## trigonal nickel indium gallium fluoride NiInGaF₆ (space group P312, no. 149)
r2SCAN+U results
volume per atom: 15.7 Å3/atom

## hexagonal Nb₅Si₃B (space group P6₃/mcm, no. 193)
r2SCAN meta-GGA results
plasma frequency along the a axis: 3.4 eV
ω_p (E ∥ c): 3.8 eV

## Bi3(TeO6)(BO3) (space group P63)
r2SCAN meta-GGA results
specific heat capacity at constant volume c_V (T = 298 K): 0.286 J/g·K

## rhombohedral BaMg(SeO₄)₂ (space group R3̄, no. 148)
r2SCAN meta-GGA results
highest polar LO phonon frequency: 934 cm-1

## RbPd2O3 (space group R-3m), at 600 K
r2SCAN meta-GGA results
median heat-carrier speed in the least thermally conductive direction: 1.8 km s⁻¹
τ_median of heat carriers along the axis of smallest κ: 8.4 ps

## orthorhombic BeSnAsP (space group I2₁2₁2₁, no. 24)
r2SCAN meta-GGA results
u_rms(Be) along a at 298 K: 0.095 Å
u_rms(Be) along b at 298 K: 0.095 Å
r.m.s. amplitude of thermal vibration of Be along the c-axis at T = 298 K: 0.094 Å
u_rms(Sn) along a at 298 K: 0.083 Å
u_rms(Sn) along b at 298 K: 0.083 Å
r.m.s. amplitude of thermal vibration of Sn along the c-axis at T = 298 K: 0.085 Å

## GaAlSb2 (space group R3m), at 300 K
r2SCAN+rVV10 results
cubic anharmonic force as a percentage of the harmonic force at classical thermal displacements: 17
100 × τ_4ph⁻¹/τ_total⁻¹ for heat-carrying modes: 19
tunnelling contribution as a percentage of thermal conductivity: 0.00

## Al2Ge2O7 (space group C2/c)
r2SCAN meta-GGA results
root-mean-square displacement of Al along one axis at 0 K: 0.043 Å
root-mean-square displacement of Ge along one axis at 0 K: 0.035 Å
root-mean-square displacement of O along one axis at 0 K: 0.056 Å

## monoclinic WSb₂O₆ (space group P2₁, no. 4), T = 300 K
r2SCAN meta-GGA results
frequency ω at which the normalized cumulative κ_L reaches 50%: 49 cm-1
frequency ω at which the normalized cumulative κ_L reaches 90%: 311 cm-1

## monoclinic Cu₃O₂F₂ (space group P2₁/c, no. 14)
r2SCAN meta-GGA results
remark: without LO-TO splitting
highest optical phonon frequency at Γ: 625 cm-1

## TbCuB5O10 (space group Ibam), at 600 K
r2SCAN meta-GGA results
median heat-carrier speed in the least thermally conductive direction: 2.3 km s⁻¹
τ_median of heat carriers along the axis of smallest κ: 2.6 ps

## X2-Er2SiO5 (space group C2/c), at 600 K
r2SCAN meta-GGA results
intragranular κ_lat along the a axis (grain size 100 nm): 1.7 W/m-K
intragranular κ_lat along the b axis (grain size 100 nm): 1.8 W/m-K
intragrain lattice thermal conductivity along c for a grain size of 100 nm: 1.7 W/m-K